{"compound": "single Sn adatom supported on a MoSe2 monolayer sheet", "method": "r2SCAN+rVV10", "distance to the nearest Se atom (at its lowest site) [Å]": 2.65, "height above the clean surface's outermost atom (at its lowest site) [Å]": 2.61, "Bader charge (at its lowest site) [e]": 0.25, "magnitude of its Hirshfeld spin moment (at its lowest site) [μB]": 1.35}